First-principles data

HSE06 predicts that MgHgS2(010) surface (Cm) (3.8 Å thick layer) (remark: doubtful: it includes the strain energy of another functional's geometry) has a surface energy of 0.28 J m⁻².
PBEsol predicts that Mg4IrCu2(0001) surface (R-3m) (21.1 Å thick layer) has a surface energy of 0.92 J m⁻².
vdW-DF-cx predicts that the (110) surface of Hf2MnIn (P4/mmm) (8.9 Å film) (remark: doubtful: it includes the strain energy of another functional's geometry) has a surface energy of 1.97 J m⁻².
r²SCAN gives Ba2GeNAs(010) surface (P21/m) (8.4 Å thick layer) a surface energy of 0.44 J m⁻².
PBEsol predicts that FeCoNi2(11-20) surface (P-3m1) (4.9 Å thick layer) has a surface energy of 2.78 J m⁻².
BEEF-vdW predicts that the (001) surface of Fe3Co2 (I4/mmm) (14.1 Å film) (remark: doubtful: it includes the strain energy of another functional's geometry) has a surface energy of 2.58 J m⁻².
SCAN+rVV10 gives Hf2MoPtSi2(010) surface (Pmc21) (15.4 Å thick layer) (remark: doubtful: it includes the strain energy of another functional's geometry) a surface energy of 2.63 J m⁻².
r²SCAN predicts that Cu2HgSiSeTe3(010) surface (Cm) (8.5 Å thick layer) (remark: doubtful: the cells may differ in a second way, such as a distortion that only some of them made, so their differences needn't come from the stated change) has a surface energy of 0.41 J m⁻².
PBEsol gives the (100) surface of CaPd2In7 (I4/mmm) (6.9 Å film) a surface energy of 0.84 J m⁻².
r²SCAN predicts that RhAu2Zn3(110) surface (P4/mmm) (4.3 Å thick layer) has a surface energy of 1.24 J m⁻².
PBEsol gives SrSn2As2(11-20) surface (R-3m) (8.4 Å thick layer) a surface energy of 0.62 J m⁻².
HISS predicts that Fe2CoNi(11-20) surface (R3m) (6.2 Å thick layer) (remark: doubtful: it includes the strain energy of another functional's geometry) has a surface energy of 1.43 J m⁻².
r2SCAN+rVV10 predicts that NiSn(10-11) surface (P6/mmm) (8.3 Å thick layer) has a surface energy of 1.46 J m⁻².
HSE06 gives ZrNiGe(001) surface (Pnma) (7.3 Å thick layer) (remark: doubtful: it includes the strain energy of another functional's geometry) a surface energy of 2.55 J m⁻².
PET-OMat-S+D3(BJ) (machine-learned potential) gives CaBe2N2(100) surface (I4/mcm) (11.1 Å thick layer) a surface energy of 2.92 J m⁻².
HSE06 predicts that the (010) surface of TiTa2Mo (Immm) (4.6 Å film) (remark: doubtful: it includes the strain energy of another functional's geometry) has a surface energy of 2.55 J m⁻².